[DFT (PBE)] monoclinic HfTa₂C₃ (hafnium tantalum carbide) (C2/m), +3% uniaxial strain along [010]: longest Hf–neighbour distance in the first coordination sphere = 2.315 Å, average lateral strain = -0.655 %
[PET-OMat-S+D3(BJ) (machine-learned potential)] TiWO5 (C2): minimum optical phonon frequency ω_min at the Γ point (imaginary modes negative) = 99.92 cm-1
[DFT (PBEsol)] monoclinic GeTi₂O₆ (C2): E_form = -2.59 eV per atom
[PET-OMAD-S (machine-learned potential)] hexagonal WMoO₆ (tungsten molybdenum oxide) (P6/mmm): average volume per atom = 15.0 Å^3/atom